First-principles data

Compound  Symmetry  Case  Method  N(E) within ~0.2 eV of EF [states/eV per atom]
Mo3B2  P4/mbm  (100) surface, 9.0 Å film  LDA  0.483